Q: What does CHGNet 0.3.0 (machine-learned potential) give for trigonal CsScMo$_{2}$O$_{8}$ in P-3m1, trigonal (ε_[1-100] = +0.5%, uniaxial)?
A: The mean atomic volume is 21 Å³/atom.